Simulation summary

Compound	Symmetry	Functional	Result
LaRh₄Ge₆	I-42m, tetragonal	r²SCAN	ρ × λ (worst axis) 190 ×10⁻¹⁶ Ω m²
LiCm₂IrO₆	P2₁/c, monoclinic	r²SCAN	ρ × λ (worst axis) 372 ×10⁻¹⁶ Ω m²; spin polarisation of the current 100 %
Nb2PdSe6	C2/m	r2SCAN+rVV10	ρ × λ (worst axis) 804 ×10⁻¹⁶ Ω m²
Ag₄Au₄Te	I4/mmm, tetragonal	r²SCAN	ρ × λ (worst axis) 16.8 ×10⁻¹⁶ Ω m²
HfPd₉Ag₂	P4/mmm, tetragonal	r²SCAN	ρ × λ (worst axis) 14.5 ×10⁻¹⁶ Ω m²
Mg4Ag5Au	C2/m	r²SCAN	ρ × λ (worst axis) 11.5 ×10⁻¹⁶ Ω m²
Hf₄CuGa	P4/mcc, tetragonal	r²SCAN	ρ × λ (worst axis) 24.4 ×10⁻¹⁶ Ω m²
Ir	R-3m, rhombohedral	r²SCAN	ρ × λ (worst axis) 5.67 ×10⁻¹⁶ Ω m²
HfCo3P2	C2/m	r²SCAN	ρ × λ (worst axis) 69.8 ×10⁻¹⁶ Ω m²; spin polarisation of the current -11 %
AgCu₄F₈	C2/m, monoclinic	r2SCAN+U	ρ × λ (worst axis) 371 ×10⁻¹⁶ Ω m²; spin polarisation of the current -100 %
Ti5SiSb2	I4/mcm	r²SCAN	ρ × λ (worst axis) 28.7 ×10⁻¹⁶ Ω m²
Ca₈RhAg₂	C2/m, monoclinic	r²SCAN	ρ × λ (worst axis) 24.7 ×10⁻¹⁶ Ω m²
Ba₃Pt₈Ag	R3m, rhombohedral	r²SCAN	ρ × λ (worst axis) 16.8 ×10⁻¹⁶ Ω m²
GdYRh₂Ga	Imm2, orthorhombic	r²SCAN	ρ × λ (worst axis) 37.1 ×10⁻¹⁶ Ω m²
MgGa2P2	P63/mmc	r²SCAN	ρ × λ (worst axis) 164 ×10⁻¹⁶ Ω m²
FeCrIrO₆	P-31c, trigonal	r2SCAN+U	ρ × λ (worst axis) 235 ×10⁻¹⁶ Ω m²; spin polarisation of the current 100 %
Tm₃Pt₂Ga₉	Immm, orthorhombic	r²SCAN	ρ × λ (worst axis) 35.0 ×10⁻¹⁶ Ω m²
La₃Bi₂Sb	Immm, orthorhombic	r2SCAN+rVV10	ρ × λ (worst axis) 215 ×10⁻¹⁶ Ω m²
FeGaGe	Fddd	r²SCAN	ρ × λ (worst axis) 18.5 ×10⁻¹⁶ Ω m²; spin polarisation of the current 52 %
Sr₂AgGe₂Si	Fmmm, orthorhombic	r²SCAN	ρ × λ (worst axis) 163 ×10⁻¹⁶ Ω m²
La₂NiAu	Pmc2₁, orthorhombic	r²SCAN	ρ × λ (worst axis) 19.3 ×10⁻¹⁶ Ω m²
Ca2ScRh5B2	P4/mbm	r²SCAN	ρ × λ (worst axis) 18.4 ×10⁻¹⁶ Ω m²
V3Al	P21/m	r²SCAN	ρ × λ (worst axis) 31.7 ×10⁻¹⁶ Ω m²
Zr₇Rh₃	P6₃mc, hexagonal	r²SCAN	ρ × λ (worst axis) 32.1 ×10⁻¹⁶ Ω m²
WAl₂	Cmcm, orthorhombic	r²SCAN	ρ × λ (worst axis) 49.4 ×10⁻¹⁶ Ω m²
Ca3Mg7Sn4	C2/m	r²SCAN	ρ × λ (worst axis) 54.4 ×10⁻¹⁶ Ω m²
La₂Pt₄AuSi₃	P-4m2, tetragonal	r²SCAN	ρ × λ (worst axis) 43.1 ×10⁻¹⁶ Ω m²
MgZr₂Au₂	P4/mbm, tetragonal	r²SCAN	ρ × λ (worst axis) 25.7 ×10⁻¹⁶ Ω m²
NiRh4CuGa2	P4/mmm	r²SCAN	ρ × λ (worst axis) 14.6 ×10⁻¹⁶ Ω m²; spin polarisation of the current 43 %
La₄CoAu₃	P4/mmm, tetragonal	r²SCAN	ρ × λ (worst axis) 29.1 ×10⁻¹⁶ Ω m²
Ti₅CN₄	Immm, orthorhombic	r²SCAN	ρ × λ (worst axis) 8.13 ×10⁻¹⁶ Ω m²
BaMg2Ag4Al	R-3m	r²SCAN	ρ × λ (worst axis) 21.1 ×10⁻¹⁶ Ω m²